V_O+H complex in a-SnZnO with Sn:Zn = 1:1, average over sites by DD-PBE0 (remark: a learned potential made the glass; not checked against measurements; in r2SCAN it would probably ionise first at some sites) → lowest single-hop barrier (charge +1, from H on metal to a hydroxyl) 0.96 eV
substitutional chlorine impurity (Cl_O) in an amorphous oxide of Ga and Zn in the atomic ratio 1:1, average over sites by DFT (r2SCAN) (remark: a learned potential made the glass; not checked against measurements; a lower hop is often missed; one hop doesn't show how mobile it is) → lowest single-hop barrier (charge +1, Cl moves to another place) 1.55 eV
O interstitial in amorphous InGaZnO4 (cooling rate 3 K/ps), average over sites by DD-PBE0 (remark: a learned potential made the glass; not checked against measurements; it may sooner change its charge at most sites; a lower hop is often missed) → lowest single-hop barrier (charge 0, the O-O bond passes to another pair of O) 1.39 eV
H interstitial in amorphous In-W-O (In:W = 5:1), average over sites by HISS (remark: a learned potential made the glass; not checked against measurements) → lowest single-hop barrier (charge +1, the proton moves to another O) 0.87 eV
oxygen vacancy (V_O) in amorphous indium tin oxide with In:Sn = 1:1, average over 3 sites, each O site surrounded by 1 In + 3 Sn by hybrid DFT (HSE06) (remark: a learned potential made the glass; not checked against measurements) → lowest single-hop barrier (charge +2, the vacancy moves) 0.74 eV
an O vacancy holding one H in amorphous In2O3 (in cells of 150 atoms), mean over sites by hybrid DFT (HSE06) (remark: a learned potential made the glass; not checked against measurements; only 5 of 12 sites gave a value; in r2SCAN it would probably ionise first at some sites) → lowest single-hop barrier (charge +1, from H on metal to a hydroxyl) 1.10 eV
interstitial F in amorphous In-Ga-Zn oxide (In:Ga:Zn = 2:3:1), mean over sites by HISS (remark: a learned potential made the glass; not checked against measurements; a lower hop is often missed; one hop doesn't show how mobile it is) → lowest single-hop barrier (charge -1, F moves to another place) 1.12 eV
chlorine interstitial (Cl_i) in a-In-Ga-Zn-O with In:Ga:Zn = 4:1:1, average over sites by DFT (r2SCAN) (remark: a learned potential made the glass; not checked against measurements; a lower hop is often missed; one hop doesn't show how mobile it is) → lowest single-hop barrier (charge -1, Cl moves to another place) 1.64 eV